First-principles data

## CdMgSe2 (Pmn2_1), temperature: 300
HSE06 hybrid DFT results
HSE06 κph(300 K) along the crystallographic c axis from the Peierls–Boltzmann equation: 6.50 W/mK

## CuBe2GaTe4 (I-42m), temperature: 300
HSE06 hybrid DFT results
HSE06 κph(300 K) along the crystallographic c axis from the Peierls–Boltzmann equation: 16.90 W/mK